DFT results

| crystal | symmetry | case | method | remark | result |
|---|---|---|---|---|---|
| ordered In0.75Al0.25N | Cm | - | PET-OMat-S (machine-learned potential) | - | cell volume per atom 15 Å^3/atom |
| ordered Ba0.5Ca0.5S | R-3m | - | PBEsol | without LO-TO splitting | highest optical phonon frequency at Γ 245 cm⁻¹ |
| GeNb3C3Sn | R3m | - | PET-OMAD-S (machine-learned potential) | without LO-TO splitting | highest optical phonon frequency at Γ 641 cm⁻¹ |
| ZrMgNa2Se4 | P2/m | - | r²SCAN | - | E_f -1.5 eV/atom |
| HfSi4C3Ge2 | Cm | - | PET-OMAD-S (machine-learned potential) | without LO-TO splitting | highest optical phonon frequency at Γ 830 cm⁻¹ |
| Hf2ScN | P63/mmc | +2.4% uniaxial strain along [11-20], other dimensions held | HSE06 | - | calculated Eg 0.0 eV |
| Zr4NiCu3 | P4/mmm | - | WC+SOC | - | DOS near EF (about ±0.2 eV) 1.240 states/eV per atom |
| Ga3ScO6 | P-6m2 | - | HSE12 | - | calculated Eg 4.3 eV |
| KOsF6 | R-3m | - | HSE06 | - | largest atomic spin magnetic moment 1.725 μ_B |
| ordered Al0.25Ga0.75P0.75As0.25 | R3m | - | HSE06 | - | cell volume per atom 21 Å^3/atom |
| Pb2ScLiO6 | R3 | - | MACE-MPA-0 (machine-learned potential) | - | Voigt–Reuss–Hill shear modulus 51.55 GPa; modulus of elasticity (Hill average) 129.6 GPa; stiffness matrix element C11 164.7 GPa; stiffness matrix element C12 62.62 GPa; stiffness matrix element C13 47.95 GPa; stiffness matrix element C33 156.1 GPa |
| Na2TlNbO4 | I-42m | - | DD-RSH-CAM | - | calculated minimum direct band gap 5.995 eV |
| ordered Cs0.5K0.5LiS | P4mm | - | PBEsol | - | θD^el 246.9 K |
| Ga2CdPt2 | P-3m1 | - | HISS | - | DOS near EF (about ±0.2 eV) 0.278 states/eV per atom |
| Al2GaNAs2 | Imm2 | - | PBEsol | - | calculated Eg 0.0 eV |
| Be3Hg2S5 | R3m | - | PET-OMat-S (machine-learned potential) | - | wavenumber of the lowest-lying optical phonon at the Brillouin zone centre (negative if imaginary) 25.61 cm⁻¹ |